optB86b-vdW predicts that Ru₄Ni (Immm, orthorhombic) (remark: doubtful: it includes the strain energy of another functional's geometry) has a formation energy of 0.11 eV/atom.

r2SCAN meta-GGA gives a neutral N vacancy in Zr5BN4 (I4/m) (30-atom cell, from the pure elements) a formation energy of 3.56 eV.

r2SCAN-L gives Nb at the W position (next to 8 V and 6 W) in TaV₂W₃ (P4/mmm, tetragonal) (sublattice concentration 1/12) (remark: doubtful: it includes the strain energy of another functional's geometry) a substitution energy of 0.23 eV.

r2SCAN meta-GGA predicts that a (101̄0) slab of V₃Cr₃Ge₂ (R32, rhombohedral) (slab thickness = 7.5 Å) has a surface energy of 2.75 J/m2.

HSE06+D3(BJ) gives a neutral Sb vacancy in Bi2Sb2SeTe5 (C2/m) (40-atom cell) (remark: doubtful) a net spin moment of the cell of 0.243 μB and a largest spin moment on one atom of 0.034 μB.

r2SCAN meta-GGA gives HfTaGa (Ima2, orthorhombic) a volume of 18.0 Å³/atom.

BEEF-vdW gives Sb substituting for Se (site 1 of 3) in Cs2GeSe3 (C2/m) (1 in 18) (remark: doubtful) a computed widest gap near the Fermi level of 0.927 eV.

HSE06 hybrid DFT predicts that P at the N position (site 1 of 7) in ZrTi₅NbN₇ (Cm, monoclinic) (sublattice concentration 1/21) has a substitution energy of 3.49 eV.

r2SCAN+D3(BJ)-ATM gives the (11-20) surface of InBiO2 (R-3m) (8.4 Å film) a surface energy of 1.08 J/m2.

r2SCAN+D3(BJ) gives 1T-HfS₂ (P3̄m1, trigonal) a formation energy of -1.90 eV/atom.

r2SCAN meta-GGA predicts that La₂CoSiGe (Cm, monoclinic) has a volume of 22.7 Å³/atom.

r2SCAN meta-GGA gives Si at the In position in B1 InP (sublattice concentration 1/16) a density of states within about 0.4 eV of the Fermi level of 0.441 states/eV per atom.

HSE06 hybrid DFT gives a neutral S vacancy defect (next to 1 Nb and 2 Sn) in NbMoSn₂S₈ (Pmm2, orthorhombic) (24-atom cell, chemical potentials of the pure elements) (remark: doubtful: it includes the strain energy of another functional's geometry) a formation energy of -0.40 eV.

HISS gives a (010) surface slab of Ag₅Sn (~9 Å slab cut parallel to {110} of the cubic parent structure, with In occupying the outermost Ag sites) (remark: doubtful) a density of states within about 0.2 eV of the Fermi level of 0.262 states/eV per atom.

r2SCAN meta-GGA gives Pd₁₂CuSn₃ (P4/mmm, tetragonal) a density of states within about 0.4 eV of the Fermi level of 0.650 states/eV per atom.

r2SCAN meta-GGA predicts that Er at the Pb position in altaite (PbTe) (sublattice concentration 1/16) (remark: doubtful: the cell isn't fully relaxed) has a net spin moment of the cell of 2.629 μB and a largest spin moment on one atom of 2.568 μB.

rVV10 predicts that BiI₂Br (P1, triclinic) has a bulk modulus of 14 GPa.

HSE06 hybrid DFT predicts that a (100) slab of HfPt₂Cu (I4/mmm, tetragonal) (slab thickness = 4.0 Å) (remark: doubtful) has a density of states within about 0.2 eV of the Fermi level of 0.535 states/eV per atom.

r2SCAN+SOC predicts that a (0001) slab of RhPt₄ (R3̄m, rhombohedral) (slab thickness = 11.2 Å) has a density of states within about 0.2 eV of the Fermi level of 1.599 states/eV per atom.

HSE06+D3 predicts that WMo₂S₄Te₂ (Cm, monoclinic) has a computed band gap of 1.34 eV.

PBEsol+DMFT gives RhAl₂ (P6̄2m, hexagonal) a largest lasting moment of a d shell in the paramagnet of 0.048 μB and a largest instantaneous moment of a d shell of 1.122 μB.

DFT-LDA predicts that the (110) surface of NaO3 (Imm2) (13.4 Å film) (remark: doubtful: the cells may differ in a second way, such as a distortion that only some of them made, so their differences needn't come from the stated change) has a density of states within about 0.2 eV of the Fermi level of 0.287 states/eV per atom.

HSE06 hybrid DFT predicts that a (010) slab of YNbN₂ (Pnma, orthorhombic) (slab thickness = 6.5 Å) has a density of states within about 0.2 eV of the Fermi level of 0.378 states/eV per atom.

GGA-PBEsol predicts that a neutral Ta vacancy defect in TiTaGe (P31m, trigonal) (27-atom cell, chemical potentials of the pure elements) has a formation energy of 2.25 eV.

HSE06 hybrid DFT gives AcLaTl2Te4 (P2/m) a computed band gap of 1.63 eV.

PET-OMat-S (machine-learned potential) gives a neutral H interstitial in MgCrPd6 (P4/mmm) (32-atom cell, from the pure elements) a formation energy of -0.27 eV.

r2SCAN meta-GGA predicts that Pb substituting for In in rock-salt InAs (Fm-3m) (1 in 16) (remark: doubtful) has a substitution energy of 0.12 eV.

DD-r2SCANH predicts that a neutral Ar interstitial defect in SrNiTeO₆ (P312, trigonal) (27 atoms per supercell) has a computed widest gap near the Fermi level of 3.203 eV and a computed gap between filled and empty levels of 3.203 eV.

HSE06 hybrid DFT predicts that Zr₅TiN₆ (P3̄m1, trigonal) has a density of states within about 0.4 eV of the Fermi level of 0.296 states/eV per atom.

LDA+U gives a neutral H interstitial defect in SrCa₂CuF₈ (P1̄, triclinic) (36 atoms per supercell) a net spin moment of the cell of 2 μB and a largest spin moment on one atom of 0.616 μB.

HSE06 hybrid DFT predicts that a (100) slab of CaAg₃In (I4mm, tetragonal) (slab thickness = 10.3 Å) has a computed band gap of 0.00 eV.

r2SCAN+D3(BJ)-ATM+SOC gives TiIrPt (P6₃/mmc, hexagonal) a density of states within about 0.2 eV of the Fermi level of 0.601 states/eV per atom.